Calculated properties

Task: estimate the hybrid DFT (HSE06) result for silicon on the arsenic site in rock-salt indium(III) arsenide (with 12.5% silicon).
Answer: average DOS within approximately ±0.4 eV of the Fermi level 0.429 states/eV per atom

Q: What does hybrid DFT (HSE06) give for lanthanum orthoferrite(11-20) surface (No. 167) (slab thickness = 10.9 Å) (remark: doubtful: it includes the strain energy of another functional's geometry)?
A: The γ_surf is 0.81 J/m^2.

Task: estimate the B3LYP result for a neutral selenium-on-lead antisite defect (site 2 of 2) in Pb6SSe3Te2 (No. 12) (supercell size: 36 atoms).
Answer: calculated maximum gap around the Fermi energy 1.570 eV and calculated HOMO-LUMO energy gap ΔE_HL 1.570 eV

Task: estimate the PET-OMat-S (machine-learned potential) result for Au substituting for Co (site 2 of 2) in RuCo3Si8 (Fmmm) (1 in 6).
Answer: ΔE_sub 1.32 eV